Simulation summary

a free-standing (112) film of 8 cation layers cut from tetragonal (P42/nmc) Hf0.5Zr0.5O2 (indexed on a 3.6 × 3.6 × 5.2 Å cell, Hf and Zr in alternate planes, with 1 × (O replaced by NH) on each face per 37 Å² cell) was studied in HSE06 on r2SCAN+rVV10 geometries (remark: not checked against measurements; it may have no barrier to the lower form; sensitive to the arrangement of H; only metastable), where its magnitude of the difference between its faces' vacuum levels equals 0.74 eV.
an M-phase (P21/c) HfO$_2$ (110) film with 8 layers of metal ions and vacuum on both sides (with 2 H2O taken up on each face per 38 Å² cell) was studied in r2SCAN+rVV10 (remark: not checked against measurements; sensitive to the arrangement of H), where its magnitude of the difference between its faces' vacuum levels equals 0.01 eV and its change in ionisation energy from the bare film (from the bulk band edge, mean of both faces) equals -0.45 eV.